DFT (r2SCAN) run on CaAg10Ga2 intermetallic [Fmmm, #69] finished: ε_2 at 0.5 eV excluding the intraband (Drude) term = 124, ε_2 at 0.75 eV excluding the intraband (Drude) term = 75, ε_2 at 1 eV excluding the intraband (Drude) term = 47, ε_2 at 1.25 eV excluding the intraband (Drude) term = 24, ε_2 at 1.5 eV excluding the intraband (Drude) term = 20, ε_2 at 2 eV excluding the intraband (Drude) term = 9.2
DFT (r2SCAN) run on C2 K1 O6 Rb2 [C2/m, #12] finished: V_zz at the Rb nucleus = 4.45 ×10²¹ V/m², (V_xx − V_yy)/V_zz at the Rb site = 0.03, absolute value of the nuclear quadrupole coupling constant of rubidium = 14.4 MHz, highest nuclear quadrupole resonance frequency of rubidium = 7.18 MHz, V_zz at the K nucleus = -1.49 ×10²¹ V/m², (V_xx − V_yy)/V_zz at the K site = 0.53
DFT (r2SCAN) run on Nb2PtAu intermetallic [Cmmm, #65] finished: colour parameter L* = 81, a* value = 2, color parameter b* = 7, C* = 8
DFT (r2SCAN) run on Na2Sr3ZrO6 [C2/m] finished: ⟨q_Bader⟩(Na) = 0.86 e, ⟨q_Bader⟩(Sr) = 1.52 e, ⟨q_Bader⟩(Zr) = 2.59 e, ⟨q_Bader⟩(O) = -1.48 e
DFT (r2SCAN) run on magnesium indium protactinium oxide (Mg2InPaO6) [R3, #146] finished: theoretical min. direct gap = 3.61 eV, theoretical band gap including spin-orbit coupling = 3.41 eV
r²SCAN+rVV10 run on C22H22Ag2N8O6S2 [P-1] finished: occupation n_4d per Ag atom = 9.8, band center ε_4d − E_VBM of occupied Ag states = -1.89 eV, occupation n_2p per C atom = 2.8, band center ε_2p − E_VBM of occupied C states = -5.04 eV, occupation n_2p per O atom = 4.9, band center ε_2p − E_VBM of occupied O states = -3.38 eV
DFT (r2SCAN) run on NiIrCuGa intermetallic [F-43m, #216] finished: ω_p = 5.21 eV, √⟨v_F²⟩ = 5.37 ×10⁵ m/s, resistivity–mean free path product (ρλ) = 12.1 ×10⁻¹⁶ Ω m²
DFT (r2SCAN) run on YScIrAg intermetallic [F-43m, #216], 193Ir Mössbauer spectrum finished: isomer shift (IS) at the Ir site relative to Ir metal = 1.84 mm/s, Ir Mössbauer ΔE_Q = 0.00 mm/s